First-principles data

## LiUCl5 (C2/c)
r2SCAN+U shifted to the HSE06 gap results
refractive index at 589 nm in a direction 58° from the a axis: 1.69
n_b(589 nm): 1.72
refractive index at 589 nm at 29° to the c axis: 1.73

## Ca2CrSbO6 (P2_1/m)
r2SCAN+U results
rate of change of the band gap with pressure: 18.5 meV/GPa
calculated band gap volume deformation potential: -3.20 eV
calculated direct band gap deformation potential ∂E_g,dir/∂ln V: -3.31 eV
relative change in magnetic moment per unit volumetric strain, (dM/M)/(dV/V): 0.17
K: 173 GPa

## Tl2Cd3F8 (C2/m)
r2SCAN shifted to the HSE06 gap results
direct optical absorption onset E_onset at 1 μm⁻¹: 4.72 eV
calculated onset energy in excess of the band gap E_g: 0.42 eV
direct optical absorption onset E_onset at 10 μm⁻¹: 5.25 eV
direct absorption coefficient at 589 nm: 0.00 per μm
ideal PCE at 0.5 μm absorber thickness (direct transitions only): 0.0 %

## Mg2AuZn (Cmcm)
r²SCAN results
abs(C_Q) for Zn: 18.7 MHz
highest-frequency Zn NQR line: 5.19 MHz

## La2Co3 (Cmce)
r²SCAN results
Re(ε) at 633 nm: 2.2
optical dielectric constant (imaginary part, 633 nm): 28

## Ca2CeHfAs4 (P2/m)
HSE06 results
calculated lowest direct bandgap: 0.37 eV
calculated band gap in the presence of spin-orbit coupling: 0.32 eV
calculated SOC-corrected minimum direct gap: 0.32 eV

## Rb2(O2)F2 (P2_1/c)
r²SCAN results
total magnetic moment per atom: 0.17 μB per atom

## VFe2Pt6 (Fmmm)
r²SCAN results
nearest-neighbour bond length d(Fe–Pt): 2.63 Å
nearest-neighbour bond length d(V–Pt): 2.65 Å